DFT results

[r2SCAN meta-GGA] NaTiO3 [P4mm]: density of states within about 0.2 eV of the Fermi level = 0.563 states/eV per atom